DFT results

Task: estimate the TASK result for an O DB back-bonded to one Si near SiO$_{2}$/Si(001), structure model 2 (3.8 angstroms inside the SiO$_{2}$ (amorphous) from interface 2) (remark: one site in one model; one charge is only metastable; its depth differs with its charge; the same calculation in HSE06 missed its lab check).
Answer: (0/-1) charge transition level above the Si VBM -0.49 eV

Task: estimate the DFT-r2SCAN result for interstitial H near the interfaces of the HfO$_{2}$/SiO$_{2}$/Si(110) structure (2.7 Å into the amorphous SiO2 from interface 4, the lower (110) face of Si against SiO2, bonded to 1 O at charge +1, bonded to 1 H at charge -1) (remark: one site in one model; a metastable level in HSE06; the defect moves or rebonds away from this site; the same calculation in HSE06 missed its lab check).
Answer: (0/-1) charge transition level above the Si VBM 0.58 eV